Calculated properties

At the HSE06 level, Cu2BeSiSe4 (I-4) shows a hole Fermi surface complexity factor (HSE06) of 0.9, a smallest eigenvalue of the HSE06 hole effective mass tensor of 0.49 mₑ, a mh* in the heaviest direction (HSE06) of 0.72 mₑ, a min[E_VB1(k) − E_VB2(k)] for the top two valence bands near the VBM (HSE06) of 0.14 eV, an assured HSE06 complexity factor for holes of 0.9 and an assured hole density-of-states effective mass (HSE06) of 0.59 mₑ.

At the HSE06 level, MgBe₂SeS₂ (Imm2) shows a hole Fermi surface complexity factor (HSE06) of 4.8, a smallest eigenvalue of the HSE06 hole effective mass tensor of 0.26 mₑ, a mh* in the heaviest direction (HSE06) of 7.65 mₑ, a min[E_VB1(k) − E_VB2(k)] for the top two valence bands near the VBM (HSE06) of 0.63 eV, an assured HSE06 complexity factor for holes of 4.2 and an assured hole density-of-states effective mass (HSE06) of 1.80 mₑ.

According to HSE06, ZnInGaP4H4 (I-4) has a hole Fermi surface complexity factor (HSE06) of 1.3, a smallest eigenvalue of the HSE06 hole effective mass tensor of 0.65 mₑ, a mh* in the heaviest direction (HSE06) of 0.75 mₑ, a min[E_VB1(k) − E_VB2(k)] for the top two valence bands near the VBM (HSE06) of 0.06 eV, an assured HSE06 complexity factor for holes of 1.3 and an assured hole density-of-states effective mass (HSE06) of 0.83 mₑ.

At the HSE06 level, MgBeTe2 (I-42d) shows a hole Fermi surface complexity factor (HSE06) of 1.0, a smallest eigenvalue of the HSE06 hole effective mass tensor of 0.56 mₑ, a mh* in the heaviest direction (HSE06) of 0.65 mₑ, a min[E_VB1(k) − E_VB2(k)] for the top two valence bands near the VBM (HSE06) of 0.02 eV, an assured HSE06 complexity factor for holes of 1.0 and an assured hole density-of-states effective mass (HSE06) of 0.63 mₑ.

According to HSE06, AgMg2AlTe4 (I-42m) has a hole Fermi surface complexity factor (HSE06) of 0.8, a smallest eigenvalue of the HSE06 hole effective mass tensor of 0.67 mₑ, a mh* in the heaviest direction (HSE06) of 0.95 mₑ, a min[E_VB1(k) − E_VB2(k)] for the top two valence bands near the VBM (HSE06) of 0.05 eV, an assured HSE06 complexity factor for holes of 0.8 and an assured hole density-of-states effective mass (HSE06) of 0.74 mₑ.

At the HSE06 level, ZnBe₂S₃ (Imm2) shows a hole Fermi surface complexity factor (HSE06) of 2.2, a smallest eigenvalue of the HSE06 hole effective mass tensor of 0.28 mₑ, a mh* in the heaviest direction (HSE06) of 6.44 mₑ, a min[E_VB1(k) − E_VB2(k)] for the top two valence bands near the VBM (HSE06) of 0.14 eV, an assured HSE06 complexity factor for holes of 2.2 and an assured hole density-of-states effective mass (HSE06) of 1.02 mₑ.

At the HSE06 level, Cu₂HgSiTe₃S (Cm) shows a hole Fermi surface complexity factor (HSE06) of 1.2, a smallest eigenvalue of the HSE06 hole effective mass tensor of 0.15 mₑ, a mh* in the heaviest direction (HSE06) of 1.06 mₑ, a min[E_VB1(k) − E_VB2(k)] for the top two valence bands near the VBM (HSE06) of 0.13 eV, an assured HSE06 complexity factor for holes of 1.2 and an assured hole density-of-states effective mass (HSE06) of 0.35 mₑ.

According to HSE06, MgZnTe₂ (P-4m2) has a hole Fermi surface complexity factor (HSE06) of 1.3, a smallest eigenvalue of the HSE06 hole effective mass tensor of 0.66 mₑ, a mh* in the heaviest direction (HSE06) of 0.68 mₑ, a min[E_VB1(k) − E_VB2(k)] for the top two valence bands near the VBM (HSE06) of 0.02 eV, an assured HSE06 complexity factor for holes of 1.3 and an assured hole density-of-states effective mass (HSE06) of 0.80 mₑ.

According to HSE06, Zn₂BeS₃ (Cmc2₁) has a hole Fermi surface complexity factor (HSE06) of 1.5, a smallest eigenvalue of the HSE06 hole effective mass tensor of 0.34 mₑ, a mh* in the heaviest direction (HSE06) of 2.22 mₑ, a min[E_VB1(k) − E_VB2(k)] for the top two valence bands near the VBM (HSE06) of 0.15 eV, an assured HSE06 complexity factor for holes of 1.5 and an assured hole density-of-states effective mass (HSE06) of 0.99 mₑ.

At the HSE06 level, CdBeSe₂ (Cc) shows a hole Fermi surface complexity factor (HSE06) of 1.0, a smallest eigenvalue of the HSE06 hole effective mass tensor of 0.49 mₑ, a mh* in the heaviest direction (HSE06) of 1.17 mₑ, a min[E_VB1(k) − E_VB2(k)] for the top two valence bands near the VBM (HSE06) of 0.03 eV, an assured HSE06 complexity factor for holes of 1.0 and an assured hole density-of-states effective mass (HSE06) of 0.73 mₑ.

At the HSE06 level, Be₂SeS (P6₃mc) shows a hole Fermi surface complexity factor (HSE06) of 1.1, a smallest eigenvalue of the HSE06 hole effective mass tensor of 0.42 mₑ, a mh* in the heaviest direction (HSE06) of 1.78 mₑ, a min[E_VB1(k) − E_VB2(k)] for the top two valence bands near the VBM (HSE06) of 0.09 eV, an assured HSE06 complexity factor for holes of 1.1 and an assured hole density-of-states effective mass (HSE06) of 0.61 mₑ.

According to HSE06, Mg₂ZnBeTe₄ (I-4) has a hole Fermi surface complexity factor (HSE06) of 1.9, a smallest eigenvalue of the HSE06 hole effective mass tensor of 0.63 mₑ, a mh* in the heaviest direction (HSE06) of 0.65 mₑ, a min[E_VB1(k) − E_VB2(k)] for the top two valence bands near the VBM (HSE06) of 0.00 eV, an assured HSE06 complexity factor for holes of 1.9 and an assured hole density-of-states effective mass (HSE06) of 0.99 mₑ.

According to HSE06, Mg₃In₂AlP₃Se₂S (Pmc2₁) has a hole Fermi surface complexity factor (HSE06) of 3.1, a smallest eigenvalue of the HSE06 hole effective mass tensor of 0.23 mₑ, a min[E_VB1(k) − E_VB2(k)] for the top two valence bands near the VBM (HSE06) of 0.13 eV, an assured HSE06 complexity factor for holes of 3.1 and an assured hole density-of-states effective mass (HSE06) of 1.16 mₑ.

According to HSE06, CaMg₃Te₄ (R-3m) has a hole Fermi surface complexity factor (HSE06) of 1.2, a smallest eigenvalue of the HSE06 hole effective mass tensor of 0.24 mₑ, a mh* in the heaviest direction (HSE06) of 1.17 mₑ, a min[E_VB1(k) − E_VB2(k)] for the top two valence bands near the VBM (HSE06) of 0.04 eV, an assured HSE06 complexity factor for holes of 1.2 and an assured hole density-of-states effective mass (HSE06) of 0.57 mₑ.

According to HSE06, CaAl2Si2-type BaMg₂As₂ has a hole Fermi surface complexity factor (HSE06) of 1.1, a smallest eigenvalue of the HSE06 hole effective mass tensor of 0.50 mₑ, a mh* in the heaviest direction (HSE06) of 0.74 mₑ, a min[E_VB1(k) − E_VB2(k)] for the top two valence bands near the VBM (HSE06) of 0.04 eV, an assured HSE06 complexity factor for holes of 1.1 and an assured hole density-of-states effective mass (HSE06) of 0.61 mₑ.

At the HSE06 level, CdBeTe₂ (P4₁2₁2) shows a hole Fermi surface complexity factor (HSE06) of 0.8, a smallest eigenvalue of the HSE06 hole effective mass tensor of 0.51 mₑ, a mh* in the heaviest direction (HSE06) of 0.87 mₑ, a min[E_VB1(k) − E_VB2(k)] for the top two valence bands near the VBM (HSE06) of 0.08 eV, an assured HSE06 complexity factor for holes of 0.8 and an assured hole density-of-states effective mass (HSE06) of 0.53 mₑ.